DFT results

1. HfSrBaSe<sub>4</sub> (Pm, no. 6): SOGGA11-X (remark: doubtful: it includes the strain energy of another functional's geometry) alloy formation enthalpy from the P21/m parent compounds Ba<sub>2</sub>HfSe<sub>4</sub> and Sr<sub>2</sub>HfSe<sub>4</sub> 13.78 meV per atom